First-principles data

| formula | system | theory | remark | result |
|---|---|---|---|---|
| a-InGaZnO4 obtained at a quenching rate of 3 K ps⁻¹ | Ga atom (bonded to 5 O; 2.85 Å from the defect) at an O vacancy holding two H (charge +2; as one H on metal and a hydroxyl; the missing O was bonded to 1 In, 1 Ga and 2 Zn; nearest metals Ga at 1.9 Å, Zn at 2.1 Å, Zn at 2.5 Å, In at 2.6 Å and Ga at 3.5 Å) | HSE06 on r²SCAN geometries | such values missed their lab check; a learned potential made the glass; includes a lasting rearrangement of the glass | gallium-71 quadrupolar coupling C_Q 21.4 MHz |
| amorphous Ga2O3 | Ga atom (bonded to 5 O at 1.85 to 1.98 Å), defect-free, quenched sample 2 | r²SCAN with semicore states | such values missed their lab check; a learned potential made the glass | gallium-71 quadrupolar coupling C_Q -6.9 MHz |
| amorphous mixed oxide of indium, gallium and zinc in the atomic proportions 1:3:2 | Ga atom (bonded to 4 O; 3.71 Å from the defect) at an O vacancy holding two H (charge +2; as one H on metal and a hydroxyl; the missing O was bonded to 2 In and 1 Ga; nearest metals Ga at 1.9 Å, In at 2.1 Å, In at 2.2 Å, Ga at 3.2 Å and Ga at 3.2 Å) | HSE06 on r²SCAN geometries | such values missed their lab check; a learned potential made the glass | gallium-71 quadrupolar coupling C_Q 16.3 MHz |
| a-Ga-Zn-O (cation ratio Ga:Zn = 5:1) | Ga atom (bonded to 5 O at 1.90 to 2.00 Å), defect-free, quenched sample 1 | r2SCAN | such values missed their lab check; a learned potential made the glass; the sign means little, as η is near 1 | gallium-71 quadrupolar coupling C_Q -15.6 MHz; EFG asymmetry parameter η 0.97 |
| amorphous mixed oxide of indium, gallium and zinc in the atomic proportions 1:3:6 | Ga atom (bonded to 4 O; 3.73 Å from the defect) at interstitial H (charge -1; as a hydroxyl; nearest metals Zn at 2.5 Å, Ga at 2.5 Å, In at 2.6 Å, Zn at 2.6 Å and Zn at 2.9 Å) | r2SCAN | such values missed their lab check; a learned potential made the glass; metals trap two of the electrons, and in HSE06 such forms are almost never as stable as charge +1; includes a lasting rearrangement of the glass | gallium-71 quadrupolar coupling C_Q -15.2 MHz; EFG asymmetry parameter η 0.69 |
| amorphous In-Ga-Zn oxide (In:Ga:Zn = 1:2:1) | Ga atom (bonded to 6 O at 1.93 to 2.09 Å), defect-free, quenched sample 3 | r²SCAN with semicore states | such values missed their lab check; a learned potential made the glass | gallium-71 quadrupolar coupling C_Q 18.8 MHz |